Computed values

With HSE06, we obtain for CaMg2Cu3As3 (Amm2) a theoretical band gap of 0.00 eV. With DD-r2SCANH with spin-orbit coupling, we obtain for Li2CdGeS4 (Pmn21) a theoretical band gap of 4.21 eV. In the lab, Li2CdGeS4 (Pmn21) shows an optical gap of 3.15 eV (powder, direct, diffuse reflectance). With r²SCAN, we obtain for NiCo(SeO3)2 (P21/c) a theoretical band gap of 1.72 eV. With HSE06, we obtain for LiBiO2 (lithium bismuth oxide) (C2/c) a theoretical band gap of 3.34 eV. Calculations on CeMn2O6 (cerium manganese oxide) (P-31m) with r2SCAN+U yield a theoretical band gap of 1.69 eV. With r2SCANh, we obtain for Y4CdS7 (yttrium cadmium sulfide) (Cm) a theoretical band gap of 2.05 eV. With HSE06, we obtain for RuPSe (P21/c) a theoretical band gap of 0.82 eV. Calculations on NaPbF3 (sodium lead fluoride) (Cmcm) with r²SCAN yield a theoretical band gap of 4.30 eV. Calculations on rock salt cesium fluoride with DD-RSH-CAM with spin-orbit coupling yield a theoretical band gap of 10.74 eV. In experiments on it, the band gap is 9.9 eV (rocksalt). With HSEsol, we obtain for silver selenide (P212121) a theoretical band gap of 0.00 eV. As measured, it has a band gap of 0.07 eV (approximate). Calculations on Cs6PtSeI2 (P4mm) with DD-r2SCANH with spin-orbit coupling yield a theoretical band gap of 3.16 eV. With r2SCANh, we obtain for zinc thioaluminate (R-3m) a theoretical band gap of 2.52 eV. As measured, ZnAl2S4 (spinel, Fd-3m) has a band gap of 3.42 eV.